Computed values

compound, space group, system, theory, remark, result
Bi4 Mg1 O8, P1̄, -, SCAN0, -, calculated band gap 2.58 eV
rhombohedral dibismuth tritelluride, R3̄m, -1.2% uniaxial strain along [1-100], GFN1-xTB (tight binding), -, "energy relative to the unstrained cell 0.368 meV/atom; uniaxial stress, positive in tension -0.318 GPa"
Ti3WN2, Imma, -, r2SCAN, -, density of states within about 0.4 eV of the Fermi level 0.601 states/eV per atom
Al3 As3 Ga2 Sb2, Imm2, -, MACE-MPA-0+D3(BJ) (machine-learned potential), -, elastic Debye temperature 284.0 K
Cd2 Hg1 Se1 Te2, Cm, -, DSH, -, calculated band gap 1.04 eV
Bi2 Ca1 S4, C2/m, -, SevenNet-0 (machine-learned potential), -, bulk modulus 21 GPa
Ru1 Ta5, C2/m, -, r2SCAN, -, density of states within about 0.2 eV of the Fermi level 0.671 states/eV per atom
In1 O1 P1 Se2 Te1, P1, -, PBEsol, -, bulk modulus 17 GPa
Co3 Fe1 Ga4, P4/mmm, -, HSE06, doubtful: the cell isn't fully relaxed, formation energy -0.14 eV per atom
BSe, R-3m, +0.8% biaxial strain in the (0001) plane, r2SCAN+D3(BJ), -, lattice constant a 3.278 Å; lattice constant c 21.14 Å; density 4.547 g/cm³; mean distance to the nearest neighbour 1.890 Å; shortest distance from B to its first shell of neighbours 1.679 Å; longest distance from B to its first shell of neighbours 1.679 Å
Ga1 O2 S1 Y1, P4mm, -, HSE06+BSE, -, refractive index at 589 nm with excitons 2.261
rock-salt TiC, Fm-3m, "+2% uniaxial strain along [111], other dimensions held", HSE06, without LO-TO splitting, highest zone-center phonon frequency 516 cm⁻¹
AlBAs2, P-4m2, +0.75% biaxial strain in the (001) plane, HSE06, -, "calculated smallest direct gap 1.187 eV; energy relative to the unstrained cell 1.167 meV/atom; mean in-plane stress, positive in tension 1.374 GPa"
Pd5 Ru1, P6̄2m, +3% uniaxial strain along [11-20], r2SCAN, -, mean transverse strain -1.018 %
CuNb5, Cmmm, -, HSE06, -, elastic Debye temperature 293.6 K
Ga4 Hf3 Mo2 Ti3, C2/m, -, vdW-DF2, -, density of states within about 0.4 eV of the Fermi level 0.550 states/eV per atom